Calculated properties

According to r²SCAN, a (041)-oriented RuYSi2 surface (Cmcm) has a γ_surf of 1.57 J m⁻².